First-principles data

| Compound | Space group | Theory | Volume [Å³ per atom] |
|---|---|---|---|
| hexagonal Na3TaNb2O6 | P-6m2 | DFT-r2SCAN | 10.9 |
| MgAl3SiP5 | C222 | r²SCAN+rVV10 | 20.5 |
| monoclinic ZrTi3O8 | P2/c | DFT-HSE06 | 12.0 |
| tetragonal FeTiTaO6 | P42nm | r²SCAN+U | 10.9 |
| tetragonal Sc4MgRu5 | P4/mmm | DFT-r2SCAN | 16.0 |
| BaThInP3 | Cmcm | DFT-r2SCAN | 28.4 |
| ZnSi3P2 | Cmc21 | HSEsol | 19.1 |
| cubic Tl3TaO4 | I-43m | DFT-r2SCAN | 20.3 |